Computed values

rhombohedral K₂Bi₃Pb (space group R3̄m, No. 166)
functional: r²SCAN
calculated VBM–CBM gap: 0.00 eV